Compound & Space group & Case & Functional & Remark & Result \\
\hline
substrate-free Hf0.5Zr0.5O2 film with a thickness of 8 cation layers, cut parallel to the (101) plane of the polar Pca21 crystal & - & polar axis along c, alternating Hf and Zr planes, 4 H2O adsorbed on each surface and 1 H⁺ transferred from the positive to the negative surface per 37 Å² cell & r2SCAN+rVV10 & not checked against measurements & surface energy γ (mean of both faces, relative to the crystal and free H2O at 0 K) -0.5 J m⁻²; energy with respect to the bulk monoclinic (P21/c) phase and isolated H2O at 0 K -105.7 meV per cation; parent-crystal ΔE vs. bulk monoclinic (P21/c) 38.7 meV per cation; reaction energy ΔE_rxn for H2O uptake (per cell, bare-film reference, negative if downhill) -12.449 eV \\
isolated slab with 8 metal-atom layers built from bulk P42/nmc HfO2 in the (110) orientation & - & H2O adsorbed on both surfaces at 2 per 26 Å² each, indexed to lattice parameters 3.6, 3.6 and 5.2 Å & PBEsol on r2SCAN+rVV10 geometries & the same calculation in r2SCAN+rVV10 missed its lab check; it may have no barrier to the lower form; only metastable & surface energy γ (mean of both faces, relative to the crystal and free H2O at 0 K) -0.3 J m⁻²; [E(slab + n H2O) − E(bare slab) − n E(H2O)]/n -1.728 eV \\
unsupported 4-cation-layer ZrO2 (111) slab cleaved from the centrosymmetric orthorhombic Pbcn phase & - & indices defined for lattice constants 5.0, 5.6, 5.2 Å, nothing adsorbed & one-shot HSE06 on r2SCAN+rVV10 orbitals and geometries & not checked against measurements; the Pbcn crystal isn't quite a minimum; it may have no barrier to the lower form; only metastable & surface energy γ (mean of both faces) 1.2 J m⁻²; excess energy over the monoclinic bulk crystal (space group P21/c) 567.9 meV per cation \\
(10-10)-oriented Ni2Al3 surface & P-3m1 & outer planes as cut: Al/AlNi/AlNi/Al at depths of 0.0/1.2/2.3/3.5 Å, axes: 4.0 × 4.0 × 4.9 Å & RPBE//rev-vdW-DF2 & not checked against measurements & surface energy γ (at mid-range chemical potentials) 1.4 J m⁻² \\
free-standing (0001) film of 4 cation layers cut from hexagonal (P-3m1) La2O3 & - & indices defined for lattice constants 3.9, 3.9, 6.1 Å, nothing adsorbed & HSE06 on r2SCAN+rVV10 geometries & not checked against measurements & surface energy γ (mean of both faces) 0.7 J m⁻²; energy relative to the bulk hexagonal (P-3m1) phase 302.1 meV per cation; absolute value of the vacuum-level discontinuity across the film 0.00 eV \\
self-standing TiO2(100) film of 3 cationic layers derived from the bulk brookite structure & - & indices defined for lattice constants 9.2, 5.4, 5.1 Å, nothing adsorbed & r2SCAN on r2SCAN+rVV10 geometries & not checked against measurements & surface energy γ (mean of both faces) 1.1 J m⁻²; absolute value of the vacuum-level discontinuity across the film 0.18 eV \\